First-principles data

We ran PBE on BaSrSi4 (P-3m1) and found that its formation enthalpy is -0.37 eV atom⁻¹. When Co2 Nb1 Rh1 (#123) is calculated with r2SCAN (remark: doubtful: it includes the strain energy of another functional's geometry), the formation enthalpy is -0.17 eV atom⁻¹. We ran MACE-MPA-0 (machine-learned potential) on hafnium disilicide (#70) and found that its formation enthalpy is -0.47 eV atom⁻¹. When B3 Ta4 (#160) is calculated with PBE, the formation enthalpy is -0.50 eV atom⁻¹. We ran r²SCAN+rVV10 on Hg1 O6 S1 W1 (#113) (remark: doubtful: it includes the strain energy of another functional's geometry) and found that its formation enthalpy is -1.34 eV atom⁻¹. When MgEuCoAl3 (Pmma) is calculated with PBE+U, the formation enthalpy is -0.29 eV atom⁻¹. We ran PET-OMat-S (machine-learned potential) on C1 N2 Nb2 Ti1 (#164) and found that its formation enthalpy is -1.08 eV atom⁻¹. When a sheet of ordered Sn0.5Ge0.5S2 is calculated with PBE (remark: doubtful: it includes the strain energy of another functional's geometry), the formation enthalpy is -0.25 eV atom⁻¹. When marcasite-type RuAs2 (Pnnm) is calculated with PBE, the formation enthalpy is -0.37 eV atom⁻¹. When S8 Sn3 Zr1 (#166) is calculated with PBEsol, the formation enthalpy is -0.68 eV atom⁻¹. We ran r2SCAN on MgAu6Zn (P4/mmm) and found that its formation enthalpy is -0.26 eV atom⁻¹. When La2ScAlO6 (I4/m) is calculated with r2SCAN (remark: doubtful: it includes the strain energy of another functional's geometry), the formation enthalpy is -3.76 eV atom⁻¹. We ran MACE-MPA-0 (machine-learned potential) on Ga1 In1 O3 (#160) and found that its formation enthalpy is -1.46 eV atom⁻¹. We ran MACE-MPA-0 (machine-learned potential) on Ag3 B1 Gd1 (#221) and found that its formation enthalpy is 0.13 eV atom⁻¹. When Ca5 Co2 Hg1 (#140) is calculated with PBE, the formation enthalpy is -0.06 eV atom⁻¹. We ran PBEsol on LiNi3Cu3Sn (Amm2) and found that its formation enthalpy is -0.06 eV atom⁻¹. We ran SevenNet-l3i5 (machine-learned potential) on Ba2 Nb2 O7 (#36) and found that its formation enthalpy is -2.82 eV atom⁻¹. When Hf2W3N5 (I4/mmm) is calculated with rSCAN, the formation enthalpy is -0.77 eV atom⁻¹. We ran PET-OMat-S+D3(BJ) (machine-learned potential) on Ga1 N4 Sc2 Y1 (#8) and found that its formation enthalpy is -1.52 eV atom⁻¹. When C1 Hf1 N1 Ti1 (#160) is calculated with PBE (remark: doubtful: it includes the strain energy of another functional's geometry), the formation enthalpy is -1.31 eV atom⁻¹. When ordered Ga0.875Al0.125Bi (#115) is calculated with PBEsol, the formation enthalpy is 0.06 eV atom⁻¹. We ran PBEsol on Cd2 Pb1 S2 Se1 (#156) and found that its formation enthalpy is -0.48 eV atom⁻¹. When Ba1 Ca1 Mg4 Sb4 (#10) is calculated with PBE (remark: doubtful: it includes the strain energy of another functional's geometry), the formation enthalpy is -0.73 eV atom⁻¹. We ran PET-OMat-S (machine-learned potential) on Al1 As2 Ga1 In2 P2 (#1) and found that its formation enthalpy is -0.33 eV atom⁻¹. We ran r²SCAN+rVV10 on Co1 P2 S6 V1 (#5) (remark: doubtful: it includes the strain energy of another functional's geometry) and found that its formation enthalpy is -0.63 eV atom⁻¹. We ran PBEsol on LiH (Fm-3m) and found that its formation enthalpy is -0.46 eV atom⁻¹. In experiments on LiH (Fm-3m), the formation enthalpy is -90.64 kJ/mol (298 K, 7Li isotope). We ran LDA on Bi2 Ga1 In1 O6 (#187) and found that its formation enthalpy is -1.51 eV atom⁻¹. We ran r2SCAN on O6 Sr1 Ti3 (#123) (remark: doubtful: it includes the strain energy of another functional's geometry) and found that its formation enthalpy is -3.05 eV atom⁻¹. We ran PBE on Hf1 O6 Sr2 Zr1 (#123) and found that its formation enthalpy is -3.32 eV atom⁻¹. When C2 O8 Si1 W1 (#143) is calculated with rev-vdW-DF2, the formation enthalpy is -1.38 eV atom⁻¹. We ran PBEsol on In3 Pd1 (#194) and found that its formation enthalpy is -0.09 eV atom⁻¹. We ran PBE+D3(BJ) on Ag2 Ge1 Mg1 S4 (#82) and found that its formation enthalpy is -0.60 eV atom⁻¹.